amorphous In-Zn oxide (In:Zn = 1:2), Zn atom (bonded to 4 O at 1.98 to 2.11 Å), defect-free, quenched sample 2
functional: r2SCAN with semicore states
remark: such values missed their lab check; a learned potential made the glass
quadrupole coupling C_Q of ⁶⁷Zn: 28.0 MHz